First-principles data

HSE06 gives Bi substituting for In in In2Si2O7 (Fd-3m) (1 in 8) (remark: doubtful: it includes the strain energy of another functional's geometry) a ΔE_sub of 2.16 eV.
PBEsol predicts that an Al_Si center (5-fold site) in Mg5Si3 (Fmmm) (1-in-12 replacement) has a ΔE_sub of 0.71 eV.
LDA gives a S_Se center in Cu3MoSe4 (P-43m) (1-in-16 replacement) (remark: doubtful: it includes the strain energy of another functional's geometry) a ΔE_sub of -0.48 eV.
PBEsol gives a Sb_Te center (4-fold site) in AuInTe2 (P21) (1-in-16 replacement) a ΔE_sub of 0.55 eV.
HSE06 gives a Sn_As center (next to 3 Ga and 1 In) in As2Ga3InN2 (Pm) (1-in-8 replacement) (remark: doubtful: it includes the strain energy of another functional's geometry) a ΔE_sub of 2.19 eV.
HSE06 gives a Si_In center in Ba3In2P4 (C2/c) (1-in-8 replacement) a ΔE_sub of 1.27 eV.
rMS-RPBEl predicts that Cl substituting for Se in chalcopyrite CuBSe2 (I-42d) (1 in 16) (remark: doubtful: it includes the strain energy of another functional's geometry) has a ΔE_sub of 0.97 eV.
PET-OMat-S (machine-learned potential) gives Sb substituting for Si (site 4 of 4) in Sn4Si4CGe7 (P1) (1 in 8) a ΔE_sub of 0.57 eV.
PET-OMat-S (machine-learned potential) gives As substituting for S (site 1 of 5) in Hf3Ta2S5Se5 (P3m1) (1 in 15) (remark: doubtful: it includes the strain energy of another functional's geometry) a ΔE_sub of 1.31 eV.
optB86b-vdW gives a Bi_Hf center in tetragonal HfO3Sr (I4/mcm) (1-in-8 replacement) (remark: doubtful: it includes the strain energy of another functional's geometry) a ΔE_sub of 8.99 eV.
r2SCAN+SOC predicts that Nb substituting for Sc in Sc2Ir6B (Fm-3m) (1 in 8) has a ΔE_sub of 0.25 eV.
r2SCAN gives a Si_Al center in Ag4AlLa5 (P4/mmm) (1-in-4 replacement) a ΔE_sub of -0.42 eV.
optB88-vdW gives a Zr_Hf center in Al5HfNi (P4/mmm) (1-in-4 replacement) (remark: doubtful: it includes the strain energy of another functional's geometry) a ΔE_sub of -0.41 eV.
PBEsol gives a Ti_Mn center (site 1 of 2) in Co4Mn3Si (I4/mmm) (1-in-12 replacement) a ΔE_sub of -1.04 eV.
BEEF-vdW gives a Ga_Zn center (6-fold site) in Au6SnZn8 (R-3) (1-in-16 replacement) (remark: doubtful: it includes the strain energy of another functional's geometry) a ΔE_sub of 0.04 eV.
r2SCAN+D3(BJ) gives a Sn_Al center (site 1 of 3) in Al3As8Ga2In3 (Cm) (1-in-9 replacement) (remark: doubtful) a ΔE_sub of 1.79 eV.
PBEsol gives a Zr_Cr center in L12 CrPt3 (1-in-8 replacement) a ΔE_sub of -2.90 eV.
SevenNet-l3i5 (machine-learned potential) predicts that Ni substituting for Ir (site 2 of 2) in V3MnIr4 (Cmmm) (1 in 16) has a ΔE_sub of 0.51 eV.
PBEsol predicts that a Ti_Sc center in CdSc2Se4 (I41/amd) (1-in-8 replacement) has a ΔE_sub of 1.67 eV.
vdW-DF3-opt2 gives a Na_Ca center in BaCaS2 (P63/mmc) (1-in-8 replacement) a ΔE_sub of 3.75 eV.
PBEsol gives an Y_Sr center in CaHgP2Sr (Cmc21) (1-in-6 replacement) a ΔE_sub of 0.60 eV.
r2SCAN gives Ca substituting for Ti in C15 TiCo2 (Fd-3m) (1 in 8) a ΔE_sub of 2.14 eV.
HSE06 predicts that an In_Sn center in Ge11Sn (Cm) (1-in-4 replacement) (remark: doubtful: it includes the strain energy of another functional's geometry) has a ΔE_sub of 0.55 eV.
r2SCAN gives a Na_Ag center in AgPd2Te4 (Fd-3m) (1-in-8 replacement) (remark: doubtful) a ΔE_sub of -0.83 eV.
HSE06 predicts that Cl substituting for Se in Cd4AsSe2I (I-42m) (1 in 8) (remark: doubtful: it includes the strain energy of another functional's geometry) has a ΔE_sub of 0.70 eV.
r2SCAN predicts that an As_Ge center (next to 2 Ge and 8 Ti) in Ge3TaTi4 (C2/c) (1-in-12 replacement) has a ΔE_sub of -0.43 eV.
HSE06 predicts that a Cd_Ga center in Cu3GaSc2 (R-3m) (1-in-4 replacement) has a ΔE_sub of 1.21 eV.
r2SCAN gives a N_O center (next to 1 Lu and 2 Ta) in LuO4Ta (C2/m) (1-in-24 replacement) a ΔE_sub of 5.51 eV.
HSE06 gives a Ru_Ir center (site 1 of 2) in Ir2Si (Pnma) (1-in-16 replacement) (remark: doubtful: it includes the strain energy of another functional's geometry) a ΔE_sub of -0.19 eV.
OFR2 predicts that a Sn_Ir center in B2 AlIr (Pm-3m) (1-in-16 replacement) has a ΔE_sub of 4.61 eV.
OFR2 gives Se substituting for O (site 3 of 4) in hexagonal YGaO3 (P63cm) (1 in 18) (remark: doubtful: it includes the strain energy of another functional's geometry) a ΔE_sub of 4.26 eV.
PBEsol gives a Bi_As center in chalcopyrite As2SiZn (I-42d) (1-in-16 replacement) a ΔE_sub of 1.22 eV.